{"compound": "F incorporated interstitially just under the mixed Co–Si termination of CoSi(100)", "system": "1.3 F atoms/nm², lowest-energy site within 2.15 Å below the surface", "method": "RPBE on rescaled rev-vdW-DF2 geometries", "remark": "the same calculation in rev-vdW-DF2 missed its lab check on pure metals; the clean slab may be magnetic", "absorption energy (F taken from gaseous HF minus ½ H2, negative if exothermic) [eV]": 4.29}
{"compound": "Ru(10-10) with subsurface interstitial F", "system": "1.4 F atoms/nm², lowest-energy site within 2.15 Å below the surface", "method": "BEEF-vdW on rescaled rev-vdW-DF2 geometries", "remark": "the same calculation in rev-vdW-DF2 missed its lab check on pure metals; a host atom moved far off its site", "absorption energy (F taken from gaseous HF minus ½ H2, negative if exothermic) [eV]": 4.26, "energy relative to F on the surface [eV]": 4.89}
{"compound": "subsurface interstitial H under the Rh(100) surface", "system": "1.7 H atoms/nm², most stable site 2.15 to 4.3 Å deep", "method": "rev-vdW-DF2", "absorption energy (H taken from gaseous ½ H2, negative if exothermic) [eV]": 0.29}
{"compound": "Cu(100) with subsurface interstitial F", "system": "most stable subsurface site at depths of 2.15 to 4.3 Å, 1.7 F per nm²", "method": "rev-vdW-DF2", "remark": "this method missed its lab check on pure metals", "absorption energy (F taken from gaseous HF minus ½ H2, negative if exothermic) [eV]": 2.71}
{"compound": "subsurface interstitial S under the Co/Si-terminated CoSi2(110) surface", "system": "1.2 S atoms/nm², most stable site 2.15 to 4.3 Å deep", "method": "RPBE on rescaled rev-vdW-DF2 geometries", "remark": "the same calculation in rev-vdW-DF2 missed its lab check on pure metals; a host atom moved far off its site", "absorption energy (S taken from gaseous H2S minus H2, negative if exothermic) [eV]": 3.75, "energy relative to S on the surface [eV]": 4.60}